First-principles data

According to DFT (PBEsol), Ga₂AsCl [Pmn2₁] (remark: doubtful: the cell's symmetry or starting geometry may have kept it from a lower structure) has a volume of 21.0 Å³/atom.
At the PET-OMat-S (machine-learned potential) level, GaAlB₄As₆ [Cm] shows a volume of 16.9 Å³/atom.